Simulation summary

HSE06 hybrid DFT run on CsYW2O8 (space group P-3m1) finished: E_f = -2.60 eV atom⁻¹